At the PBEsol level, Zn4HfSnO8 in F-43m shows a CBM effective mass of 0.21 m0.